DFT results

| compound | space group | system | method | remark | calculated lowest direct bandgap [eV] |
|---|---|---|---|---|---|
| diaspore (HAlO₂) | - | (110)-oriented surface, 5.5 Å thick film | GGA-PBE | doubtful: the cells may differ in a second way, such as a distortion that only some of them made, so their differences needn't come from the stated change | 3.428 |
| AgO4I | I-42m | (100) surface, 10.4 Å film | HSE | - | 1.821 |